Simulation summary

GaSc5N6 in #10 by r²SCAN => mean distance from the Ga site to its 6 nearest neighbours 2.205 Å
Al5PAs4 in I-4m2 by rev-vdW-DF2 => lowest optical phonon at the zone centre (negative if imaginary) 74.14 cm⁻¹
Gd2Ir3Ga in R-3m by PBEsol+U => density of states within about 0.4 eV of the Fermi level 0.607 states/eV per atom, spin polarisation near the Fermi level 6.83 %, largest spin moment on one atom 6.928 μB
PbZn3Hg2S5Se in Cm by HSE06 => lowest optical phonon at the zone centre (negative if imaginary) 21.26 cm⁻¹
V3GaO6 in R3 by MACE-MPA-0 (machine-learned potential) => lowest optical phonon at the zone centre (negative if imaginary) 139.0 cm⁻¹
Zr2Se in P63/mmc, +1.5% biaxial strain in the (11-20) plane by TPSS => computed band gap 0.00 eV
AgSb2 in P-3m1 by r²SCAN (remark: doubtful) => mean Fermi velocity 9.165 10⁵ m/s
In5B2Sb3As4 in #160 by r²SCAN => density 5.600 g/cm³, mean distance to the nearest neighbour 2.494 Å, lattice constant a 4.202 Å, lattice constant c 73.35 Å, mean distance from the B site to its 4 nearest neighbours 2.421 Å
GeHf3O8 in #10 by BLYP => volume 12.4 Å³ per atom
Li2InGaSe4 in I-4, at 6 GPa by r²SCAN => lowest optical phonon at the zone centre (negative if imaginary) 57.93 cm⁻¹, mean electronic relative permittivity 5.543, long-wavelength refractive index (mean over directions) 2.354, birefringence (extraordinary less ordinary index) 0.052
PbCaSe2 in #166 by PBEsol => energy of formation -1.27 eV per atom
NbTa2C2Si in #107 by PET-MAD-S 1.6 (machine-learned potential) => elastic constant C44 57.95 GPa, Poisson's ratio (Hill average) 0.305, longitudinal speed of sound in a polycrystal 5.756 km/s, transverse speed of sound in a polycrystal 3.050 km/s, elastic Debye temperature 421.9 K
Al4CdP4Te in #160, +1% [11-20] uniaxial strain by r²SCAN => lowest optical phonon at the zone centre (negative if imaginary) 32.73 cm⁻¹
CdGaAlSe3Te in P1, on the lattice of CdInAlSe3Te by HSE06 => computed smallest direct gap 2.352 eV
SnAg2BaS2Se2 in #5, -2% equibiaxial strain in (001) by LAK => computed smallest direct gap 1.321 eV
Sr4MgTe5 in I4/mmm by r²SCAN+rVV10 => hole mass (harmonic mean over directions) 0.424 m_e